DFT results

rVV10 run on Ti2Sn3S4Se6 (P3m1, #156) finished: minimum optical phonon frequency ω_min at the Γ point (imaginary modes negative) = -79.47 cm⁻¹
HSE06 run on Ba5P4 (Cmce, #64), (001) in-plane biaxial strain of +1.5% finished: calculated direct band gap = 1.789 eV